Ag2GaCrO4 [P2/m, no. 10] by Boltzmann equation in r2SCAN+U (remark: without scattering by spins) -> ratio of the best direction's lattice thermal conductivity to the worst's at 300 K by the Boltzmann equation in r2SCAN+U 1.96, lattice thermal conductivity in its worst direction at 300 K by the Boltzmann equation in r2SCAN+U 18.65 W/(m K), mean lattice thermal conductivity in r2SCAN+U at 300 K 25.78 W/(m K)
Mg2MnAsO6 [P1, no. 1] by Boltzmann equation in r2SCAN+U (remark: without scattering by spins) -> ratio of the best direction's lattice thermal conductivity to the worst's at 300 K by the Boltzmann equation in r2SCAN+U 1.41, lattice thermal conductivity in its worst direction at 300 K by the Boltzmann equation in r2SCAN+U 10.10 W/(m K), mean lattice thermal conductivity in r2SCAN+U at 300 K 12.73 W/(m K)
Mg2VSbO6 [R3, no. 146] by Boltzmann equation in r2SCAN+U (remark: without scattering by spins) -> ratio of the best direction's lattice thermal conductivity to the worst's at 300 K by the Boltzmann equation in r2SCAN+U 1.02, lattice thermal conductivity in its worst direction at 300 K by the Boltzmann equation in r2SCAN+U 12.89 W/(m K), mean lattice thermal conductivity in r2SCAN+U at 300 K 12.99 W/(m K)
Cu2Al6O5(BO3)4 [Cm, no. 8] by Boltzmann equation in r2SCAN+U (remark: without scattering by spins) -> ratio of the best direction's lattice thermal conductivity to the worst's at 300 K by the Boltzmann equation in r2SCAN+U 1.29, lattice thermal conductivity in its worst direction at 300 K by the Boltzmann equation in r2SCAN+U 3.59 W/(m K), mean lattice thermal conductivity in r2SCAN+U at 300 K 4.20 W/(m K)
barium nickel fluoride [Cmc2_1, no. 36] by Boltzmann equation in r2SCAN+U (remark: without scattering by spins) -> ratio of the best direction's lattice thermal conductivity to the worst's at 300 K by the Boltzmann equation in r2SCAN+U 1.67, lattice thermal conductivity in its worst direction at 300 K by the Boltzmann equation in r2SCAN+U 1.16 W/(m K), mean lattice thermal conductivity in r2SCAN+U at 300 K 1.57 W/(m K)
CuFeO3 [R-3] by Boltzmann equation in r2SCAN+U (remark: without scattering by spins) -> ratio of the best direction's lattice thermal conductivity to the worst's at 300 K by the Boltzmann equation in r2SCAN+U 1.12, lattice thermal conductivity in its worst direction at 300 K by the Boltzmann equation in r2SCAN+U 14.62 W/(m K), mean lattice thermal conductivity in r2SCAN+U at 300 K 15.21 W/(m K)
Fe(SO4)F [C2/c] by Boltzmann equation in r2SCAN+U (remark: without scattering by spins) -> ratio of the best direction's lattice thermal conductivity to the worst's at 300 K by the Boltzmann equation in r2SCAN+U 2.69, lattice thermal conductivity in its worst direction at 300 K by the Boltzmann equation in r2SCAN+U 1.98 W/(m K), mean lattice thermal conductivity in r2SCAN+U at 300 K 3.87 W/(m K)
Ca6AlCr3Si6O24 [C2/c, no. 15] by Boltzmann equation in r2SCAN+U (remark: without scattering by spins) -> ratio of the best direction's lattice thermal conductivity to the worst's at 300 K by the Boltzmann equation in r2SCAN+U 1.09, lattice thermal conductivity in its worst direction at 300 K by the Boltzmann equation in r2SCAN+U 9.06 W/(m K), mean lattice thermal conductivity in r2SCAN+U at 300 K 9.42 W/(m K)
Cu5O2(AsO4)2 [P-1, no. 2] by Boltzmann equation in r2SCAN+U (remark: without scattering by spins) -> ratio of the best direction's lattice thermal conductivity to the worst's at 300 K by the Boltzmann equation in r2SCAN+U 2.70, lattice thermal conductivity in its worst direction at 300 K by the Boltzmann equation in r2SCAN+U 1.53 W/(m K), mean lattice thermal conductivity at 300 K by the Boltzmann equation in r2SCAN+U 2.77 W/(m K)
MnO2 [I4/m] by Boltzmann equation in r2SCAN+U (remark: without scattering by spins) -> ratio of the best direction's lattice thermal conductivity to the worst's at 300 K by the Boltzmann equation in r2SCAN+U 3.09, lattice thermal conductivity in its worst direction at 300 K by the Boltzmann equation in r2SCAN+U 35.97 W/(m K), mean lattice thermal conductivity in r2SCAN+U at 300 K 61.02 W/(m K); vs observed: thermal conductivity = 0.65 W/(m K) (α, 300 K, n-type, hydrothermally synthesized sample)
Zn2CoTeO6 [C2/c] by Boltzmann equation in r2SCAN+U (remark: without scattering by spins) -> ratio of the best direction's lattice thermal conductivity to the worst's at 300 K by the Boltzmann equation in r2SCAN+U 1.62, lattice thermal conductivity in its worst direction at 300 K by the Boltzmann equation in r2SCAN+U 8.16 W/(m K), mean lattice thermal conductivity in r2SCAN+U at 300 K 11.0 W/(m K)
Cs3Mn3V4O16 [P-1] by Boltzmann equation in r2SCAN+U (remark: without scattering by spins) -> ratio of the best direction's lattice thermal conductivity to the worst's at 300 K by the Boltzmann equation in r2SCAN+U 3.38, lattice thermal conductivity in its worst direction at 300 K by the Boltzmann equation in r2SCAN+U 0.38 W/(m K), mean lattice thermal conductivity in r2SCAN+U at 300 K 0.90 W/(m K)
glaserite-type Na3Fe(PO4)2 by Boltzmann equation in r2SCAN+U (remark: without scattering by spins) -> ratio of the best direction's lattice thermal conductivity to the worst's at 300 K by the Boltzmann equation in r2SCAN+U 1.39, lattice thermal conductivity in its worst direction at 300 K by the Boltzmann equation in r2SCAN+U 1.53 W/(m K), mean lattice thermal conductivity in r2SCAN+U at 300 K 1.85 W/(m K)
NiMnF6 [R-3, no. 148] by Boltzmann equation in r2SCAN+U (remark: without scattering by spins) -> ratio of the best direction's lattice thermal conductivity to the worst's at 300 K by the Boltzmann equation in r2SCAN+U 1.39, lattice thermal conductivity in its worst direction at 300 K by the Boltzmann equation in r2SCAN+U 8.35 W/(m K), mean lattice thermal conductivity at 300 K by the Boltzmann equation in r2SCAN+U 9.44 W/(m K), mean lattice thermal conductivity in r2SCAN+U at 300 K in grains of 20 nm 4.1 W/(m K)
SrCuO2 [Cmcm] by Boltzmann equation in r2SCAN+U (remark: without scattering by spins) -> ratio of the best direction's lattice thermal conductivity to the worst's at 300 K by the Boltzmann equation in r2SCAN+U 2.15, lattice thermal conductivity in its worst direction at 300 K by the Boltzmann equation in r2SCAN+U 5.24 W/(m K), mean lattice thermal conductivity in r2SCAN+U at 300 K 7.62 W/(m K)
CoSn(PO4)2 [P2_1/m, no. 11] by Boltzmann equation in r2SCAN+U (remark: without scattering by spins) -> ratio of the best direction's lattice thermal conductivity to the worst's at 300 K by the Boltzmann equation in r2SCAN+U 1.54, lattice thermal conductivity in its worst direction at 300 K by the Boltzmann equation in r2SCAN+U 4.07 W/(m K), mean lattice thermal conductivity at 300 K by the Boltzmann equation in r2SCAN+U 5.40 W/(m K), mean lattice thermal conductivity in r2SCAN+U at 300 K in grains of 50 nm 2.8 W/(m K)